Simulation summary

formula	symmetry	theory	result
CoRh9Pt2	P4/mmm	r2SCAN meta-GGA	DOS at the Fermi level 1.19 per eV per atom
C16H15ClN2OS	P-1	r2SCAN+rVV10	number of 2p electrons per nitrogen atom in filled states 3.6; occupied N 2p band center relative to the valence band maximum -6.13 eV; number of 3p electrons per sulfur atom in filled states 4.4; occupied S 3p band center relative to the valence band maximum -1.19 eV; number of 3p electrons per chlorine atom in filled states 5.1; occupied Cl 3p band center relative to the valence band maximum -3.41 eV